Meep, on r2SCAN+rVV10 run on Ge3TeSe2 in P-3m1 finished: wire-grid PER at 365 nm = 45.8 dB, wire-grid polarizer transmittance at 365 nm = 61 %
Meep, on r2SCAN run on Sc3Os3Ge2Si in P-62m finished: wire-grid PER at 365 nm = 49.4 dB, wire-grid polarizer transmittance at 365 nm = 60 %